Computed values

Crystal	Space group	Method	Mean atomic volume [Å³ per atom]
RbLuMg2Se4	R-3m, rhombohedral	r2SCAN+rVV10	27.7